DFT results

TiAg2K2Se4 (C222) by rMS-RPBEl => hole effective mass (harmonic mean over directions) 0.678 m_e
AgCs5I4 (I4/mmm) by DFT-r2SCAN => hole effective mass (harmonic mean over directions) 1.018 m_e
AlAu2BSe4 (I-4) by DFT (LDA) (remark: doubtful: the gap is so narrow that the bands may be inverted) => hole effective mass (harmonic mean over directions) 0.125 m_e
Ga2InSb2P (Cmc21) by AK13 => hole effective mass (harmonic mean over directions) 0.128 m_e
Au4Rb3Cs3I2 (C2/m) by DFT-PBEsol (remark: doubtful) => hole effective mass (harmonic mean over directions) 1.566 m_e
AlLiC2O6 (R-3) by DFT-r2SCAN (remark: doubtful) => hole effective mass (harmonic mean over directions) 3.510 m_e
Ga2GeS (I-42d) by r2SCAN+D3(BJ) => hole effective mass (harmonic mean over directions) 0.287 m_e
Al4ZnAs4Se (R3m) by DFT-r2SCAN => hole effective mass (harmonic mean over directions) 0.335 m_e
ZnSiN2 (P3m1) by DFT (LDA) => hole effective mass (harmonic mean over directions) 0.708 m_e
HfAuIn (F-43m) by DFT (LDA) => hole effective mass (harmonic mean over directions) 0.538 m_e
Hf2SnGeO8 (Cmm2) by DFT-PBEsol => hole effective mass (harmonic mean over directions) 1.863 m_e, G_H 103.5 GPa, Hill Young's modulus E_H 267.2 GPa, ν_H 0.291, polycrystalline longitudinal sound velocity 6.607 km s⁻¹
Ga2Al2As3Sb (Fmm2) by DFT (LDA) => hole effective mass (harmonic mean over directions) 0.148 m_e
BaAl2Te4 (Cccm) by DFT (LDA) => hole effective mass (harmonic mean over directions) 0.610 m_e
InGaS2 (C2/c) by DFT-PBEsol => hole effective mass (harmonic mean over directions) 0.466 m_e, G_H 10.79 GPa, Hill Young's modulus E_H 27.99 GPa, highest Γ-point phonon frequency of the simulation cell 376.3 cm^-1, ν_H 0.297, polycrystalline longitudinal sound velocity 2.903 km s⁻¹
BiScSe3 (P21/m) by DFT-r2SCAN => hole effective mass (harmonic mean over directions) 0.510 m_e, G_H 15.14 GPa, Hill Young's modulus E_H 38.88 GPa, ν_H 0.284, polycrystalline longitudinal sound velocity 2.950 km s⁻¹
ZnPbSe2 (R3m) by rVV10 => hole effective mass (harmonic mean over directions) 0.795 m_e, G_H 14.15 GPa, Hill Young's modulus E_H 37.92 GPa, elastic tensor component C11 63.65 GPa, elastic tensor component C12 30.43 GPa
Ge2BiSbTe5 (Cm) by vdW-DF2 => hole effective mass (harmonic mean over directions) 0.281 m_e
Sr4BaTe5 (I4/mmm) by rSCAN => hole effective mass (harmonic mean over directions) 0.385 m_e
Zn3HgS3Se (R3m) by mBJ => hole effective mass (harmonic mean over directions) 0.502 m_e
Lu2GeMoO8 (I-4) by DFT-r2SCAN (remark: doubtful) => hole effective mass (harmonic mean over directions) 4.092 m_e
ordered CdS0.25Te0.75 (I-42m) by PBEsol+D3 => hole effective mass (harmonic mean over directions) 0.216 m_e
MnZrF6 (R-3) by TASK (remark: doubtful) => hole effective mass (harmonic mean over directions) 1.852 m_e
Ga4CdZnO8 (F-43m) by LMBJ (remark: doubtful) => hole effective mass (harmonic mean over directions) 1.450 m_e
Mo3S5Se (R3) by rVV10 => hole effective mass (harmonic mean over directions) 1.912 m_e, G_H 27.88 GPa, Hill Young's modulus E_H 69.55 GPa, elastic tensor component C11 145.7 GPa, elastic tensor component C12 16.73 GPa
Zn2Ge2P3Sb (C2) by DFT-PBEsol => hole effective mass (harmonic mean over directions) 0.153 m_e, G_H 43.62 GPa, Hill Young's modulus E_H 109.2 GPa, ν_H 0.251, polycrystalline longitudinal sound velocity 5.270 km s⁻¹
ordered AlAs0.5Sb0.5 (P3m1) by DFT (LDA) (remark: doubtful: the gap is so narrow that the bands may be inverted) => hole effective mass (harmonic mean over directions) 0.211 m_e
RbCs2NbO4 (I-42m) by DFT-PBEsol => hole effective mass (harmonic mean over directions) 2.025 m_e, G_H 6.89 GPa, Hill Young's modulus E_H 19.14 GPa, elastic tensor component C11 35.83 GPa, elastic tensor component C12 22.74 GPa
LaSbO4 (I41/a) by DFT-r2SCAN (remark: doubtful) => hole effective mass (harmonic mean over directions) 4.017 m_e
GeBiO2I (I4mm) by DFT-PBEsol => hole effective mass (harmonic mean over directions) 1.305 m_e, median optical excitation energy 4.772 eV
Au2Sr4AsP (P2/m) by r2SCAN+D3(BJ)-ATM (remark: doubtful) => hole effective mass (harmonic mean over directions) 0.729 m_e
Sn3OsFe2Nb3Li3 (Imm2) by DFT-PBEsol (remark: doubtful) => hole effective mass (harmonic mean over directions) 0.777 m_e
CuMgP (P4/nmm) by DFT-r2SCAN => hole effective mass (harmonic mean over directions) 0.197 m_e